First-principles data

When Nb7CoBa8O28 [#8] is calculated with DFT-r2SCAN, the bulk modulus B is 48 GPa.

When TaHfN2 [#57] is calculated with DFT-PBEsol, the bulk modulus B is 317 GPa.

We ran r²SCAN+U+rVV10 on CoMgO2 [#123] and found that its bulk modulus B is 184 GPa.

When CuPt2B [#63] is calculated with DFT-r2SCAN, the bulk modulus B is 234 GPa.

When La8Ga2Ti2O19 [P-1] is calculated with DFT-r2SCAN, the bulk modulus B is 112 GPa.

When Cr3Ca5O12 [#62] is calculated with DFT-r2SCAN, the bulk modulus B is 64 GPa.

When AlIr3Sc2 [#65] is calculated with DFT-PBEsol, the bulk modulus B is 201 GPa.

We ran DFT-r2SCAN on FeMn3P4 [#6] and found that its bulk modulus B is 128 GPa.

When hexagonal SnPt is calculated with DFT-PBEsol, the bulk modulus B is 148 GPa.

When V5Al2 [C2/m] is calculated with DFT-r2SCAN, the bulk modulus B is 133 GPa.

We ran DFT (LDA) on Ga2Pt3Ba [#191] and found that its bulk modulus B is 146 GPa.

When CuNiS2 [R3m] is calculated with DFT-PBEsol, the bulk modulus B is 122 GPa.

When Sc4SbTe3 [#139] is calculated with r²SCAN+rVV10, the bulk modulus B is 70 GPa.

When V5SiB2 [I4/mcm] is calculated with DFT-r2SCAN, the bulk modulus B is 240 GPa.

When Sr2Na3SbO6 [#70] is calculated with DFT-r2SCAN, the bulk modulus B is 71 GPa.

We ran r²SCAN+rVV10 on Ti3P-type Nb3Si [P42/n] and found that its bulk modulus B is 194 GPa.